DFT results

MgAg (R-3m), -4.5% biaxial strain in the (0001) plane, other dimensions held / LDA / lowest ω_opt(Γ) (< 0 if imaginary): 131.1 cm⁻¹